DFT results

LuScNb2Si2 (Ima2, no. 46) was studied in PBEsol (remark: doubtful: the cells may differ in a second way, such as a distortion that only some of them made, so their differences needn't come from the stated change), where its ΔE vs. P4mm order equals -6.264 meV atom⁻¹.
Re2AlGaSi2 (Pmma, no. 51) was studied in HSEsol (remark: doubtful: it includes the strain energy of another functional's geometry), where its ΔE vs. P4mm order equals 5.774 meV atom⁻¹.
Within HSE06, Tl2Ag2SeS (Pmma, no. 51) (remark: doubtful: it includes the strain energy of another functional's geometry) is found to have a ΔE vs. P4mm order of 0.873 meV atom⁻¹.
Within optB88-vdW, CsKNa2Te2 (Pmma, no. 51) (remark: doubtful: it includes the strain energy of another functional's geometry) is found to have a ΔE vs. P4mm order of -2.289 meV atom⁻¹.
Within PBEsol, Cs2Ca2PAs (Pmma, no. 51) is found to have a ΔE vs. P4mm order of -0.751 meV atom⁻¹.
Ca2AlGaN2 (Pmma, no. 51) was studied in r²SCAN, where its ΔE vs. P4mm order equals 6.265 meV atom⁻¹.
ZrV2WN2 (I-4m2) was studied in r2SCAN+SOC (remark: doubtful: it includes the strain energy of another functional's geometry), where its ΔE vs. P4mm order equals -90.58 meV atom⁻¹.
Within r²SCAN, MgTaPtAu (P4/nmm) (remark: doubtful) is found to have a ΔE vs. P4mm order of 16.93 meV atom⁻¹.